Calculated properties

VASP (PBEsol) predicts that gallium-doped germanium with a dopant concentration of 10^19.7 cm⁻³, grown at 900 °C under a hydrogen partial pressure of 10^−2.5 bar has a base-10 logarithm of the hole concentration per cm³ of 19.70, an acceptor transition level relative to the VBM of 0.00790 eV, a log₁₀ of the concentration of compensating charges in cm⁻³ of 12.94 and a thermodynamic supersaturation of -0.849 eV.

Our DFT code (r²SCAN) gives carbon-doped GaP with a dopant concentration of 10^18.1 cm⁻³, annealed at 500 °C after growth at 900 °C, an anion share of 0 and a hydrogen pressure of 10^−2 bar a base-10 logarithm of the hole concentration per cm³ of 18.01, an acceptor transition level relative to the VBM of 0.0392 eV, a log₁₀ of the concentration of compensating charges in cm⁻³ of 12.48 and a thermodynamic supersaturation of 0.496 eV.

VASP (PBEsol with hybrid band edges) gives SnS, doped with 10^20.35 cm⁻³ Na, grown at 670 °C with anion share 1 a base-10 logarithm of the hole concentration per cm³ of 20.35, an acceptor transition level relative to the VBM of 0.00140 eV, a log₁₀ of the concentration of compensating charges in cm⁻³ of 16.49 and a thermodynamic supersaturation of -0.0855 eV.

VASP (PBEsol) predicts that ZnSe, doped with 10^16.5 cm⁻³ N and 10^19.7 cm⁻³ Cl, grown at 900 °C with anion share 0 (remark: an upper limit) has a base-10 logarithm of the hole concentration per cm³ of 0.0000.

VASP (PBEsol) predicts that 10^16.8 cm⁻³ Zn-doped GaP from growth at 620 °C and anion share 0.8 has a base-10 logarithm of the hole concentration per cm³ of 16.78, an acceptor transition level relative to the VBM of 0.0404 eV and a thermodynamic supersaturation of -0.872 eV.

Our DFT code (r²SCAN) predicts that CuGaO2, doped with 10^19.65 cm⁻³ Mg, grown at 600 °C with anion share 0.6 and copper share 1 has a base-10 logarithm of the hole concentration per cm³ of 18.90, an acceptor transition level relative to the VBM of 0.452 eV and a thermodynamic supersaturation of -0.658 eV.

Our DFT code (r²SCAN) gives 10^20.7 cm⁻³ Zn-doped GaAs from growth at 1000 °C and anion share 0.68 a base-10 logarithm of the hole concentration per cm³ of 20.70, a log₁₀ of the concentration of compensating charges in cm⁻³ of 17.6 and a log10 of the solubility limit in cm⁻³ of 20.82.

VASP (PBEsol with hybrid band edges) predicts that silicon containing 10^19.9 B atoms/cm³ and 10^16 P atoms/cm³, heat-treated at 600 °C following growth in a 10^−4 bar hydrogen ambient at 1200 °C has a base-10 logarithm of the hole concentration per cm³ of 19.90, an acceptor transition level relative to the VBM of 0.0274 eV and a thermodynamic supersaturation of -0.0294 eV.

Our DFT code (r²SCAN) predicts that 10^19.8 cm⁻³ Nb-doped WS₂ from growth at 1100 °C and anion share 0.83 has a base-10 logarithm of the hole concentration per cm³ of 19.80, an acceptor transition level relative to the VBM of 0.110 eV, a log10 of the solubility limit in cm⁻³ of 20.87 and a thermodynamic supersaturation of -0.709 eV.

VASP (PBEsol with hybrid band edges) predicts that annealed Al-doped Ge (Al content 10^20.35 cm⁻³, growth temperature 650 °C, hydrogen pressure during growth 10^−1 bar, annealing temperature 300 °C) has a base-10 logarithm of the hole concentration per cm³ of 20.35.

HSE (33% exact exchange) defect energies in mass action predicts that 10^16.8 cm⁻³ As-doped CdTe from growth at 1000 °C and anion share 0.27 has a base-10 logarithm of the hole concentration per cm³ of 16.79, a log10 of the solubility limit in cm⁻³ of 19.34 and a thermodynamic supersaturation of -1.12 eV.

Our DFT code (r²SCAN) gives 10^19 cm⁻³ Be-doped BP from growth at 1100 °C and anion share 0 a base-10 logarithm of the hole concentration per cm³ of 18.85, an acceptor transition level relative to the VBM of 0.0727 eV and a thermodynamic supersaturation of -0.195 eV.

VASP (PBEsol) predicts that zinc-doped GaAs with a dopant concentration of 10^19.3 cm⁻³, annealed at 350 °C after growth at 400 °C, an anion share of 0.45 and a hydrogen partial pressure of 10^−3 bar has a base-10 logarithm of the hole concentration per cm³ of 19.30, an acceptor transition level relative to the VBM of 0.0212 eV and a thermodynamic supersaturation of -0.228 eV.

Our DFT code (r²SCAN) gives 10^20.7 cm⁻³ Nb-doped MoS₂ from growth at 1100 °C and anion share 0.7 a base-10 logarithm of the hole concentration per cm³ of 20.70, an acceptor transition level relative to the VBM of 0.0980 eV, a log10 of the solubility limit in cm⁻³ of 20.82 and a thermodynamic supersaturation of -0.0898 eV.

HSE (33% exact exchange) defect energies with mass action predicts that CuI, doped with 10^15.1 cm⁻³ Li and 10^15 cm⁻³ Cd, grown at 290 °C with anion share 0.85 has a base-10 logarithm of the hole concentration per cm³ of 20.35, a log₁₀ of the concentration of compensating charges in cm⁻³ of 12.57, a log10 of the solubility limit in cm⁻³ of 20.58 and a thermodynamic supersaturation of -0.363 eV.

Our DFT code (r²SCAN) gives InP incorporating 20% AlP and 10^18.3 magnesium atoms per cm³, grown at 1000 °C with anion share 0.9 under a hydrogen pressure of 10^−1 bar and subsequently heat-treated at 550 °C a base-10 logarithm of the hole concentration per cm³ of 18.17, an acceptor transition level relative to the VBM of 0.0446 eV, a log₁₀ of the concentration of compensating charges in cm⁻³ of 15.49, a log10 of the solubility limit in cm⁻³ of 18.82 and a thermodynamic supersaturation of -0.195 eV.

Our DFT code (r²SCAN) gives CuGaO₂–CuAlO₂ alloy (20% CuAlO₂) doped with Mg to 10^20.5 cm⁻³, grown at 1100 °C, anion share 0.7, copper share 1 and a hydrogen partial pressure of 10^−1 bar, with a post-growth anneal at 450 °C (remark: hydrogen from H2 or its compound with the anion, whichever gives it the lower chemical potential) a base-10 logarithm of the hole concentration per cm³ of 20.07 and an acceptor transition level relative to the VBM of 0.470 eV.

HSE06 defect energies in mass action gives Al-doped 4H-SiC (10^17.5 cm⁻³) grown at 1880 °C with an anion share of 1 a base-10 logarithm of the hole concentration per cm³ of 16.71, a log₁₀ of the concentration of compensating charges in cm⁻³ of 12.59, a log10 of the solubility limit in cm⁻³ of 19.92 and a thermodynamic supersaturation of -1.70 eV.

Our DFT code (r²SCAN) predicts that InAs with 47% GaAs, doped with 10^18.8 cm⁻³ Be, grown at 900 °C with anion share 0.55 and 10^−1 bar of hydrogen, annealed at 400 °C has a base-10 logarithm of the hole concentration per cm³ of 18.80, a log₁₀ of the concentration of compensating charges in cm⁻³ of 13.87, a log10 of the solubility limit in cm⁻³ of 20.40 and a thermodynamic supersaturation of -0.704 eV.

VASP (PBEsol) gives 10^19 cm⁻³ Cu-doped SnSe from growth at 500 °C and anion share 1 a base-10 logarithm of the hole concentration per cm³ of 20.11, an acceptor transition level relative to the VBM of 0.000865 eV, a log10 of the solubility limit in cm⁻³ of 19.43 and a thermodynamic supersaturation of -0.0688 eV.

Our DFT code (r²SCAN) predicts that 10^18.6 cm⁻³ Be-doped GaAs from growth at 900 °C and anion share 0.5 has a base-10 logarithm of the hole concentration per cm³ of 18.60, a log₁₀ of the concentration of compensating charges in cm⁻³ of 12.83, a log10 of the solubility limit in cm⁻³ of 20.69 and a thermodynamic supersaturation of -1.07 eV.

HSE06 defect energies in mass action gives 4H-SiC, doped with 10^17.7 cm⁻³ Al, grown at 1550 °C with anion share 1 and 10^−1 bar of hydrogen, annealed at 1200 °C (remark: hydrogen from H2 or its compound with the anion, whichever gives it the lower chemical potential) a base-10 logarithm of the hole concentration per cm³ of 16.84, a log10 of the solubility limit in cm⁻³ of 19.38 and a thermodynamic supersaturation of -1.15 eV.

VASP (PBEsol with hybrid band edges) gives 20% InAs-alloyed AlAs grown at T = 900 °C and anion share 0.85 with doping levels of 10^19 cm⁻³ (Cd) and 10^18.7 cm⁻³ (Te) a base-10 logarithm of the hole concentration per cm³ of 17.73, a log10 of the solubility limit in cm⁻³ of 19.17 and a thermodynamic supersaturation of -0.0918 eV.

VASP (PBEsol) predicts that 1000 °C-grown GaAs + 45% GaP alloy (anion share 0.9, Mg dopant at 10^17.8 atoms/cm³) has a base-10 logarithm of the hole concentration per cm³ of 17.69, an acceptor transition level relative to the VBM of 0.0288 eV, a log10 of the solubility limit in cm⁻³ of 19.52 and a thermodynamic supersaturation of -0.540 eV.